Simulation summary

| compound | symmetry | functional | ΔE_f [eV atom⁻¹] |
|---|---|---|---|
| Al3CrS6 | R3, #146 | r2SCAN meta-GGA | -1.17 |
| KBiSe2 | R-3m | r2SCAN+rVV10 | -0.93 |
| BaCaPt4 | P6/mmm, #191 | r2SCAN meta-GGA | -0.85 |
| InSbTe3 | R3m, #160 | r2SCAN meta-GGA | -0.26 |
| Sc6N7 | P-3m1, #164 | r2SCAN meta-GGA | -1.85 |
| MgAl2SiN4 | Pc, #7 | r2SCAN meta-GGA | -1.47 |
| CaBiO3 | R3 | r2SCAN meta-GGA | -2.00 |
| Sr3Nb4O8Te | P2_1/m, #11 | r2SCAN meta-GGA | -2.75 |